Calculated properties

DFT (LDA) predicts that Mg2PI in R-3m has a hole mass (harmonic mean over directions) of 0.367 m_e, a shear modulus (Hill average) of 28.71 GPa, a Young's modulus (Hill average) of 72.58 GPa, an elastic constant C11 of 115.2 GPa and an elastic constant C12 of 30.55 GPa.